formula  symmetry  system  method  remark  result
amorphous SiO2 with 4.1 OH per nm²  -  reaction O-H* + RuCpEt(CO)2 → O-RuEt(CO)2* + CpH (RuCpEt(CO)2 = dicarbonyl(cyclopentadienyl)(ethyl)ruthenium), 1.45 nm² cell, gas at 10 Pa  transition-state theory on HSE06-D3(BJ)//r²SCAN+rVV10  r2SCAN+rVV10 missed its lab check on sticking probabilities; one patch of a glass that a learned potential made; the adsorbed and transition states count from slightly different forms of the surface; the reference surface relaxed to a lower form; the slab has a lower form; with estimated vibrations  lg(k/s⁻¹) for the reaction starting from the adsorbed state, 250 °C -0.9
CH2C(O)CHC(CH2)O adsorbed on Rh(111) with a precoverage of 6.0 CO nm⁻²  -  supercell area of 1.01 nm²  optB88-vdW//rev-vdW-DF2  the same calculation in rev-vdW-DF2 missed its lab check on clean surfaces  E_f [CH4(g)/H2O(g)/H2(g) reference] 4.68 eV; change in adsorption energy relative to the clean surface (positive = weaker binding) 0.29 eV
SiH3(NiPr2) on H-terminated 4H-SiC(0001), all top-layer Si dangling bonds capped by H  -  molecularly adsorbed at 1.02 per nm²  r²SCAN+rVV10  not checked against measurements  E_ads (negative for stable adsorption) -0.42 eV
an isolated pair of neutral K and Ag atoms  -  lowest electronic state found, relative to the separate atoms  scalar-relativistic CCSD(T)  not checked against measurements  V(r = 0.7 Å) 544.7 eV; V(r = 0.8 Å) 321.3 eV; V(r = 0.9 Å) 196.9 eV; V(r = 1 Å) 125.6 eV; V(r = 1.1 Å) 82.36 eV; V(r = 1.2 Å) 54.78 eV
fluorinated w-ZnO(10-10) (11.9 F/nm²)  -  ligand transfer F* + Sn(acac)2 → acac* + SnF(acac), which hands acac to a top Zn atom (originally bonded to 4 F and 1 O), 1.34 nm² supercell  r²SCAN+rVV10  this method missed its lab check on barriers; a higher saddle may lie on the way; a lower path may exist; the barrier may be largely the molecule's release from another site; the product has a lower form; the saddle may be that of another motion; the surface is metastable, as it has a lower form  overall barrier including desorption (largest rise from any state to a later one) 2.04 eV
polar orthorhombic (Pca21) HfO2 with Y on 6.25% of the cation sites and compensating vacancies on 1.56% of the O sites  -  (001) film at +1% biaxial strain, one quasi-random Hf30Y2O63 cell  r²SCAN+rVV10  not checked against measurements  lattice parameter a 5.297 Å; lattice parameter b 5.085 Å; cell parameter c 5.042 Å
adsorption complex of cyclo[CH(SiCl3)CHCHCHCH] on the (011) plane of MnP-type RhSi terminated by Si atoms (b the shortest axis, c the longest)  -  -  rev-vdW-DF2  this method missed its lab check on binding energies  harmonic ΔG_ads at 200 °C, 10 Pa -0.21 eV; harmonic ΔG_ads at 300 °C, 10 Pa 0.10 eV; harmonic ΔG_ads at 400 °C, 10 Pa 0.41 eV
amorphous mixed oxide of indium, gallium and zinc in the atomic proportions 4:1:1  -  O atom (neighbours Ga at 1.91 Å (which has 3 O), In at 2.20 Å (6 O), In at 2.22 Å (5 O), In at 2.31 Å (6 O); 2.61 Å from the defect) at an O vacancy holding one H (charge -1; as H on metal; the missing O was bonded to 2 In and 1 Ga; nearest metals In at 1.7 Å, In at 1.8 Å, In at 2.1 Å, In at 3.0 Å and In at 3.6 Å)  DFT-r2SCAN  not checked against measurements; a learned potential made the glass; it may ionize in a larger cell; metals trap two of the electrons, and in HSE06 such forms are almost never as stable as charge +1; without the cell's charged background, about 0.2 eV higher per unit of positive charge; with the core hole its sign may differ  O 1s binding energy shift in the initial-state approximation, relative to the O mean in the pristine film 0.32 eV; initial-state oxygen 1s core-electron binding energy minus that of the same atom without the defect 0.38 eV
amorphous mixed oxide of indium, gallium and zinc in the atomic proportions 1:3:2  -  Ga atom (bonded to 4 O; 3.64 Å from the defect) at interstitial H (charge -1; as a hydroxyl; nearest metals Ga at 2.5 Å, Zn at 2.5 Å, Ga at 2.6 Å, In at 3.0 Å and Zn at 3.4 Å)  LAK on r²SCAN geometries  such values missed their lab check; a learned potential made the glass; metals trap two of the electrons, and in HSE06 such forms are almost never as stable as charge +1  ⁷¹Ga quadrupolar coupling constant C_Q 15.3 MHz
low-density amorphous InGaZnO4 (5.53 g/cm³)  -  O atom (bonded to 1 Ga and 2 Zn; 1.74 Å from the defect) at interstitial H (charge +1; as a hydroxyl; nearest metals Zn at 2.5 Å, In at 2.6 Å, Zn at 2.6 Å, Ga at 2.7 Å and Zn at 2.9 Å)  DFT-r2SCAN  not checked against measurements; a learned potential made the glass; the structure isn't a minimum in HSE06; includes a lasting rearrangement of the glass; without the cell's charged background, about 0.2 eV higher per unit of positive charge; with the core hole its sign may differ  O 1s binding energy shift in the initial-state approximation, relative to the O mean in the pristine film 0.14 eV; initial-state oxygen 1s core-electron binding energy minus that of the same atom without the defect 0.53 eV
second intermediate in the H3PO4-assisted hydrolysis of the Si–N bond of Si(NH2)(OH)2-NHSiH3 (silicon nitride cluster model) in aqueous solution  -  3 further explicit waters, etchant at 1 mol/L, associative path; at this point: adduct  B3LYP-D4/C-PCM  -  silicon–nitrogen separation along the bond to the leaving group 1.764 Å
gas-phase fragmentation [TaCl3Br2]⁺ (rearranged structure) → [TaCl3Br]⁺ + Br  -  -  ωB97M-V//ωB97X-D3(BJ)  not checked against measurements  0 K dissociation energy 0.43 eV
alpha-Al2O3  R-3c  cadmium dopant on an aluminum site (Cd(Al)), net charge -1 per defect, number density 1 x 10^20/cm^3, scattering by free charge carriers excluded  r²SCAN + T-matrix and Boltzmann transport  this method missed its lab check on dopants that give free carriers; the defect's scattering is probably a little low  mean phonon scattering rate at 2 THz due solely to defect-induced IFC changes 0.37 ns⁻¹; mean phonon scattering rate at 3 THz due solely to defect-induced IFC changes 2.0 ns⁻¹; mean phonon scattering rate at 4 THz due solely to defect-induced IFC changes 7.5 ns⁻¹; mean phonon scattering rate at 6 THz due solely to defect-induced IFC changes 93 ns⁻¹; mean phonon scattering rate at 8 THz due solely to defect-induced IFC changes 110 ns⁻¹; mean phonon scattering rate at 12 THz due solely to defect-induced IFC changes 150 ns⁻¹
amorphous MoO3 with 4.1 OH per nm² (a model of molybdenum's native oxide)  -  inhibitor layer of butanal (bound by butanal → C4H8O*), 1.46 nm² cell  HSE06-D3(BJ)//r²SCAN+rVV10  r2SCAN+rVV10 missed its lab check on layers' densities and losses; one patch of a glass that a learned potential made; some protons have moved; this layer may not form  reaction energy per added molecule from 4.1 to 4.8 per nm² -0.33 eV; reaction energy per added molecule from 4.8 to 5.5 per nm² 0.47 eV
the Cu adatom on fcc Cu(110)  -  ideal cut  DFT-PBEsol  not checked against measurements  ΔE_f (bulk reference) 0.41 eV
amorphous In-Ga-O with In:Ga = 1:2  -  O atom (bonded to 2 In and 2 Ga at 1.91 to 2.28 Å), defect-free, melt-quenched sample 2  LAK on r²SCAN geometries  such values missed their lab check; a learned potential made the glass  ¹⁷O quadrupole coupling C_Q (eQV_zz/h) 2.12 MHz